Computed values

[isotropic Eliashberg theory in r2SCAN] Zr4BN3 (Pm-3m, cubic): Tc (iso. Eliashberg, r2SCAN) = 5.3 K